Crystal  Space group  System  Method  Remark  Result
copper  Fm-3m  (111) cleavage through a layer of substitutional La on Cu sites, lanthanum sheet concentration 4.52/nm², equivalent to 1 in every 4 primitive planar cells, neutral supercell, split at an interlayer distance of 2.06 Å  r²SCAN  the guests by themselves already part the crystal  traction at a rigid opening displacement of 2.2 Å 3.53 GPa
LaRhGe2  Cmcm  r2SCAN structure, axes c < a < b  PBEsol  -  v_F (Fermi-surface average) 5.93 ×10⁵ m/s
oxidative attack of aqueous H2O2 on the Si–Ge bond of the Si(OSiH3)3-GeH3 cluster used to model SiGe below its native oxide  -  3 additional explicit water molecules, 1 M etchant, stepwise oxidation  LC-ωPBE-D3(BJ)/SMD//B3LYP-D4  this method missed its lab check; the change with temperature is unreliable; ωB97M-V's barriers for Ge and SiGe are far above those from measured etch rates  log10 of the reaction rate per bond in 1/s from the Eyring equation at 80 °C with 1 M etchant -6.0
gaseous ZrCl2(OH)2  -  name: dichlorodihydroxozirconium  binary-encounter-Bethe (BEB) theory on Hartree-Fock orbitals with an ωB97M-V threshold  not checked against measurements; Hartree-Fock's electronic state may differ from DFT's  total electron-impact ionization cross section at 100 eV 12.9 Å²; total electron-impact ionization cross section at 200 eV 10.5 Å²; total electron-impact ionization cross section at 500 eV 6.28 Å²; total electron-impact ionization cross section at 1000 eV 3.84 Å²
aluminum  Fm-3m  randomly distributed P_Al substitutional defects, defect-to-lattice-site ratio 5.8:100, frozen ions, orientationally averaged  PBEsol + Kubo-Greenwood  not checked against measurements  residual resistivity ρ_0 11.6 micro-ohm cm; ratio of residual resistivity ρ_0 to defect content 2.0 μΩ cm per % of sites
a-SiO2 slab with 4.1 surface OH per nm²  -  pentakis(dimethylamido)tantalum adsorbed on a full inhibitor layer of acetic acid (bound by AcOH + OH* → C2H3O2* + H2O; 3.4 per nm²), slab cell with a surface area of 1.45 nm²  r2SCAN+rVV10  not checked against measurements; one patch of a glass that a learned potential made; the slab has a lower form  molecular adsorption energy (negative if bound) -0.79 eV
(NH2 + H)/Si(100)-(2×1) with one pair on every dimer and all pairs oriented alike along the row  -  band of the symmetric N-H stretch of NH2 bonded to Si (4 modes per cell) at the reacting site before the step N-H* + HfCl4 → N-HfCl3* + HCl, A_cell = 1.2 nm²  PBEsol  not checked against measurements; rough, from few k-points  integrated IR absorption intensity per cell, summed over both in-plane polarisations 30 km/mol
amorphous InGaZnO4 of low density (5.53 g/cm³)  -  Ga atom (neighbours O at 1.82, 1.85 and 1.87 Å; nearest metal Zn at 2.88 Å; 1.65 Å from the defect) with the most spin in its sphere at an O vacancy (charge +1; the missing O was bonded to 1 In and 2 Ga; nearest metals Ga at 1.7 Å, In at 2.2 Å, Ga at 2.5 Å, Zn at 3.0 Å and Ga at 3.5 Å)  r²SCAN  a learned potential made the glass; it may ionize in a larger cell; this form is never the stable one in HSE06  s-channel spin population in the atom's projector augmented-wave sphere 0.093 electrons; α minus β p-electron population in the atom's PAW sphere 0.095 electrons; local d spin magnetization in the PAW sphere 0.009 electrons
the gas-phase reaction Ta(NEtMe)5 → Ta(NHMe)(NEtMe)4 + C2H4  -  -  transition-state theory on r2SCAN-D4//PBE0-D3(BJ)  not checked against measurements  log10 of the first-order rate coefficient at the high-pressure limit, in s⁻¹, at 200 °C -15.3; log10 of the first-order rate coefficient at the high-pressure limit, in s⁻¹, at 300 °C -10.3; log10 of the first-order rate coefficient at the high-pressure limit, in s⁻¹, at 400 °C -6.8
beta-Si3N4 (0001) surface, 6.0 NH2/nm² + 6.0 NH/nm²  -  reaction N-Hf(NH2)2(NMe2)* + NH3 → N-Hf(NH2)3* + HNMe2 (co-reactant's ligand exchange; following N-H* + Hf(NMe2)4 → N-Hf(NMe2)3* + HNMe2 and then N-Hf(NMe2)3* + NH3 → N-Hf(NH2)(NMe2)2* + HNMe2 and then N-Hf(NH2)(NMe2)2* + NH3 → N-Hf(NH2)2(NMe2)* + HNMe2; the grafted Hf is bonded to one N, one NH and one NH2 of the surface), lateral cell area of 1.50 nm²  RPBE//r2SCAN+rVV10  not checked against measurements  ΔE_ads before reaction (negative if bound) -0.45 eV; reaction energy from separated reactants to separated products -0.38 eV; reaction energy ΔE, separated reactants → separated products, at the most favorable site found -0.22 eV; E(adsorbed products) − E(separated reactants), before desorption -0.10 eV; ΔE_des of the gaseous product -0.29 eV
F⁻ production by DEA to gas-phase XeF4 with XeF3 as the neutral fragment  -  -  r2SCAN-D4//ωB97X-D3(BJ)  not checked against measurements  thermodynamic threshold (T = 0 K) -0.88 eV
gaseous ZnMe(SH)⁻  -  doublet, anion of: methyl(sulfanyl)zinc  ωB97X-D3(BJ)  -  Zn Hirshfeld charge -0.07 e; Hirshfeld fragment charge of the CH3 ligand -0.42 e; Hirshfeld charge of the sulfanyl group -0.51 e; spin population (Hirshfeld) of the zinc atom 0.73; Hirshfeld spin population of the methyl group 0.15; Hirshfeld spin population on the sulfanyl ligand 0.11
Ge  Fd-3m  interstitial H at the 30° Shockley partial, Burgers vector 1/6⟨112⟩, line along ⟨110⟩, glide plane (111), core structure: glide set, with its core atoms paired along the line, one defect per 16.1 Å of line  dielectric-dependent r2SCAN hybrid on r2SCAN geometries  the same calculation in r2SCAN missed its lab check in Si; an electronic state is unsure  dislocation binding energy with the Fermi level at the middle of the band gap, positive if attractive, defect charge +1 in the bulk and -1 at the dislocation core 0.68 eV
In-Ga-Zn oxide (amorphous, 5:1:6 metal atomic ratio)  -  O atom (bonded to 1 In and 3 Zn; 3.14 Å from the defect) at interstitial H (charge -1; as H on metal; nearest metals In at 1.8 Å, Zn at 2.2 Å, Zn at 2.5 Å, Zn at 3.2 Å and In at 3.3 Å)  LAK on r2SCAN geometries  such values missed their lab check; a learned potential made the glass; usually not the lowest form at this charge  C_Q(¹⁷O) 3.33 MHz
CH2* dissociation to CH* + H* on the IrAl(110) surface exposing both Al and Ir  -  -  harmonic transition-state theory on r2SCAN+rVV10//rev-vdW-DF2  the same calculation in rev-vdW-DF2 missed its lab check on barriers  200 °C forward rate constant, log10(k/s⁻¹) 7.5; 300 °C forward rate constant, log10(k/s⁻¹) 8.5; 400 °C forward rate constant, log10(k/s⁻¹) 9.2; log₁₀(k_−1/s⁻¹), reverse step, per site with θ = 1 for each reacting adsorbate, T = 300 °C 4.7
wet-etch step in which HF in water breaks the Si-N bond of the SiCN cluster model Si(CH3)3-NHSiH3  -  3 extra explicit H2O, [etchant] = 1 M, associative pathway  LC-ωPBE-D3(BJ)/SMD//B3LYP-D4  this method missed its lab check; ωB97M-V's Si-N barriers are far below those from measured etch rates  Gibbs free energy barrier at 25 °C (largest rise from the reactants or any preceding minimum) 39.9 kJ/mol; log10 of the reaction rate per bond in 1/s from the Eyring equation at 25 °C with 1 M etchant 5.8
the reaction MoH2Cp2* + H* → MoHCp2* + H2* on Mo(110) precovered with 4.6 H per nm²  -  1.75 nm² cell  harmonic transition-state theory on r2SCAN+rVV10//rev-vdW-DF2  the same calculation in rev-vdW-DF2 missed its lab check on clean surfaces' barriers; only an estimate, as no saddle converged; may be too fast, as any rise to the separated fragments isn't counted  log10(k_f/s⁻¹) at 200 °C, per site at unit coverages -14.1; log10(k_f/s⁻¹) at 300 °C, per site at unit coverages -9.3; log10(k_f/s⁻¹) at 400 °C, per site at unit coverages -6.0
SiO2 layer on Si(111)  -  Si dangling bond (backed by three Si, a centre of the Pb family) near the interface, d_int = 1.1 Å (in Si, from interface #1)  HISS  one site in one model; the same calculation in HSE06 failed its lab check  U_eff (q = 0) 1.16 eV
θ-aluminum oxide  C2/m  (V_O–V_Al) defect complex, charge +2, spin 3/2, on the Al site with 4 O at a mean 1.77 Å and the O site with 3 Al at a mean 1.83 Å, about Cs symmetry, nucleus: O with 3 Al at 1.79 to 1.94 Å, 4.77 Å from the atom with the most spin, mean of 2 alike  HSE06  the ground state is unsure  isotropic hyperfine parameter a for ¹⁷O -13.3 MHz; b(¹⁷O) in A∥ = a + 2b -24.7 MHz; electric quadrupole interaction constant eQV_zz/h of O-17 -6.21 MHz; quadrupole asymmetry parameter 0.45; ∫(ρ↑ − ρ↓) dV over the atom's Voronoi cell 0.451 electrons; net s-electron spin within the atom's projector augmented-wave sphere 0.008 electrons
isolated neutral Rb–Zr diatomic system  -  lowest state found, referenced to the free atoms  scalar-relativistic Hartree-Fock  not checked against measurements  pair interaction energy at an interatomic distance of 1.3 Å 68.45 eV; pair interaction energy at an interatomic distance of 1.4 Å 48.14 eV; pair interaction energy at an interatomic distance of 1.5 Å 34.34 eV; pair interaction energy at an interatomic distance of 1.6 Å 24.52 eV; pair interaction energy at an interatomic distance of 1.8 Å 12.67 eV; pair interaction energy at an interatomic distance of 2 Å 6.695 eV
protolytic elimination of HF from NbF5 + N2H4 to form Nb(NH2NH)F4 in the gas phase  -  -  transition-state theory with Eckart tunneling on PBE0-D3(BJ)//ωB97X-D3(BJ)  the same calculation in ωB97M-V missed its lab check on rates; the pair may be trapped as a complex  log10(k_∞/cm³ molecule⁻¹ s⁻¹) at 100 °C -16.6; log10(k_∞/cm³ molecule⁻¹ s⁻¹) at 200 °C -16.2; log10(k_∞/cm³ molecule⁻¹ s⁻¹) at 300 °C -15.9; log10(k_∞/cm³ molecule⁻¹ s⁻¹) at 400 °C -15.6
gaseous TiClBr3⁻  -  doublet, anion of: tribromochlorotitanium  ωB97X-D3(BJ)  -  Ti Hirshfeld charge 0.21 e; Cl Hirshfeld charge -0.29 e; Hirshfeld partial charge on each bromine atom -0.30 e; spin population (Hirshfeld) of the titanium atom 0.90; spin population (Hirshfeld) of the chlorine atom 0.02; spin population (Hirshfeld) of each bromine atom 0.02
tantalum metal  Im-3m  F bound to a monovacancy, F at a site neighboring 5 Ta  RPBE on rescaled r2SCAN geometries  not checked against measurements  E_b of interstitial F to the vacancy (no ZPE, E_b > 0 for attraction) 1.96 eV; zero-point-corrected vacancy binding energy E_bind of interstitial F (ZPE from r2SCAN, positive when binding is favorable) 1.97 eV
Si vacancy near the interface of HfO2/SiO2 on Si0.75Ge0.25(001) strained to Si  -  7.3 Å into the Si0.75Ge0.25 from interface 1, the upper (001) face of Si0.75Ge0.25 against SiO2, at a site bonded to 2 Ge + 2 Si  HSE06  one site in one model; not converged with the cell's size; a charge may be bound only by the small cell; an unsure charge correction; this method missed its lab check; includes rebonding  ΔQ between the relaxed geometries of charge states 0 and -4 10.6 amu^½ Å
amorphous ternary oxide containing indium and zinc in a mole ratio of 1 to 1  -  O atom (bonded to 3 In and 1 Zn; 2.66 Å from the defect) at interstitial H (charge -1; as H on metal; nearest metals In at 2.0 Å, In at 2.0 Å, Zn at 2.8 Å, In at 2.9 Å and In at 3.8 Å)  HSE06 on r2SCAN geometries  such values missed their lab check; a learned potential made the glass; usually not the lowest form at this charge  C_Q(¹⁷O) -2.21 MHz
clean W(110)  -  surface W atom (bonded to 10 W, and to 2 C of the adsorbate; 0.2 Å above the adsorbate-free surface's top heavy atom) beside reacted tricarbonyl(2,3-dimethylbutadiene)ruthenium (split into C8H10O2Ru (on W) and CO (on W)), coverage = 0.88/nm2  r2SCAN on r2SCAN+rVV10 geometries  other products may be lower  initial-state Bader charge of W (no core hole) 0.55 e; final-state Bader charge of W, including the core-hole charge -0.03 e
reaction SiHCH2CHCH2* → CH2CHCH2* + SiH* on Ni-terminated δ-Ni2Si(100) (axes b < a < c)  -  -  rev-vdW-DF2  not checked against measurements  reaction energy E_rxn, non-interacting separate adsorbates 0.06 eV
hafnon (hafnium orthosilicate)  -  V_Hf, charge +1, spin 1/2, about C1 symmetry, nucleus: Si with 4 O at 1.62 to 1.63 Å, 3.43 Å from the atom with the most spin  HSE06  the state is in doubt; the isotropic part lacks core polarization  ²⁹Si principal hyperfine coupling constant (smallest in magnitude) 0.78 MHz; ²⁹Si A-tensor principal component of second-largest magnitude 1.82 MHz; largest-magnitude principal value of the ²⁹Si hyperfine tensor 1.94 MHz
gaseous Mn(OAc)⁻  -  sextet, anion of: (acetato)manganese  ωB97X-D3(BJ)  -  minimum Mn–O distance between central atom and ligand 2.405 Å; longest Mn(center)–O(ligand) distance 2.420 Å; θ(O–Mn–O) 55 °
AuCu3-type YIn3  -  -  r2SCAN + spin-orbit coupling  not checked against measurements  ρ₀λ product (constant mean free path approximation) 11.4 ×10⁻¹⁶ Ω m²
one Al atom on free-standing pristine monolayer GaSe  -  where it lands, in a periodic sheet of 64 atoms  r2SCAN+rVV10  -  highest occupied eigenvalue aligned to the electrostatic vacuum potential on the atom's side -3.92 eV; lowest unoccupied molecular orbital (LUMO) energy with respect to the vacuum on the atom's side of the sheet -3.52 eV
otherwise hydrogen-terminated Si(001) 2x1 surface with rebonded SB-type steps  -  reaction Ge2H6(g) → GeH3* + GeH3* (dissociative adsorption; GeH3 goes to the Ge atom and GeH3 to the Si atom) at two neighbouring rebonded atoms at a step's foot (bare Si and bare Ge), lateral cell area of 4.73 nm²  HSE06-D3(BJ)//r2SCAN+rVV10  not checked against measurements; other bonds change too; the product isn't quite the equation's  reaction energy ΔE, separated reactants → product -1.43 eV